## NiMnCr₂O₆ (#146)
r2SCAN+U results
formation energy per atom: -2.00 eV per atom

## Ba₃Pb₃V₄O₁₆ (#166)
r²SCAN results
ρ: 6.27 g/cm³
decomposition energy (negative if stable): 20 meV per atom
cohesive energy (E_coh): 5.62 eV per atom